First-principles data

compound & system & method & remark & impurity segregation energy with respect to a substitutional lattice site in bulk CuAl$_2$ (negative if bound) [eV] \\
\hline
Al-site Ru at the symmetric tilt grain boundary with (112) boundary plane and [1-10] tilt axis in θ-CuAl$_2$ & substitutional at the most open Al site, one solute per 0.83 nm² & r2SCAN meta-GGA & not checked against measurements; a lower, rearranged form isn't counted & -0.53 \\